Crystal & Symmetry & Case & Theory & Volumetric strain [%] \\
\hline
CoNiPt2Si2 & R3m & at 20 GPa & DFT-r2SCAN & -8.104 \\